Q: What does RPBE give for diffusion of the pair of substitutional Cl and a vacancy on Ni sites along the coincidence interface of NiAl(110) with O-terminated α-quartz SiO2(0001) (matched at 15:8 surface cells, rotated by 30°, SiO2 strained by 2.9% and 0.8%) (remark: the same calculation in r2SCAN missed its lab check; an idealized interface)?
A: The defect segregation energy, E_seg, from the NiAl bulk to the boundary (negative for attraction) is -5.29 eV.

Task: estimate the RPBE result for diffusion of the interstitial H along the coincidence interface of NiAl(110) with N-terminated wurtzite AlN(000-1) (matched at 8:11 surface cells, rotated by 12.4°, AlN strained by 3.7% and -2.7%) (remark: the same calculation in r2SCAN missed its lab check; an idealized interface).
Answer: defect segregation energy, E_seg, from the NiAl bulk to the boundary (negative for attraction) -0.77 eV

Task: estimate the RPBE result for diffusion of the pair of substitutional Zn and a vacancy on Ni sites along the Σ5 (310)[001] symmetric tilt grain boundary in CsCl-type NiAl (remark: not checked against measurements).
Answer: defect segregation energy, E_seg, from the NiAl bulk to the boundary (negative for attraction) -1.12 eV